First-principles data

We ran r2SCAN meta-GGA on diffusion of interstitial B in tantalum hemicarbide in No. 164 (B adjacent to 2 Ta at the highest saddle for diffusion parallel to the (001) plane) and found that its closest B-Ta contact is 1.96 Å, its distance from B to the nearest ideal Ta lattice site is 1.51 Å and its jump length of B is 3.11 Å.